Calculated properties

Within transition-state theory on optB88-vdW//r2SCAN+rVV10, the reaction O-[C6H15Si]* + HfCp(NMe2)3 → O-Hf(C5H5)(NMe2)2* + [C6H15Si]NMe2 (HfCp(NMe2)3 = (cyclopentadienyl)tris(dimethylamido)hafnium) at a full inhibitor layer of butyl(dimethylamino)dimethylsilane (bound by SiMe2(nBu)(NMe2) + H* → SiC6H15* + C2H7N; 2.1 per nm²) on amorphous SiO2 with 4.1 OH per nm² (1.45 nm² cell, gas at 10 Pa) (remark: not checked against measurements; a higher saddle may lie on the way; a spectator ligand has slipped on or left its metal; from a constrained structure, not a true saddle; one patch of a glass that a learned potential made; the separated products may be too high; the slab has a lower form; with estimated vibrations) is found to have a log10 of the net turnover frequency in s⁻¹ at 150 °C, neglecting competing reactions of -30.6, a log10 of the net turnover frequency in s⁻¹ at 250 °C, neglecting competing reactions of -25.6 and a log10 of the net turnover frequency in s⁻¹ at 350 °C, neglecting competing reactions of -22.2.